With r2SCAN+rVV10, we obtain for a single tungsten atom on the (0001) face of osmium a shortest adatom–Os bond length at the saddle point of the hop with the lowest activation energy of 2.32 Å, a zTS − z_top(clean) for the lowest-barrier hop of 1.79 Å, a Bader partial charge at the lowest-barrier hop's transition state of 0.52 e and an abs(μ_spin) on the adatom (Hirshfeld, easiest-hop saddle) of 0.00 μ_B.